{"formula": "the gas-phase ligand exchange Pt(CH3)2(cod) + Al(N(CH3)2)3 → Pt(N(CH3)2)(CH3)(cod) + Al(N(CH3)2)2(CH3)", "case": "cod: 1,5-cyclooctadiene", "xc": "ωB97X-D3(BJ)", "length of the new platinum–nitrogen bond in the first reaction product [Å]": 2.00, "Mayer bond order (MBO) of the newly formed Pt–N bond in the first product": 0.74, "Hirshfeld partial charge on the Pt atom of the first product [e]": 0.41, "Al-C bond length in the second product (bond formed by the reaction) [Å]": 1.95, "Al–C Mayer bond order in the second product (new bond)": 1.10, "net charge on Al in the second product from Hirshfeld population analysis [e]": 0.57}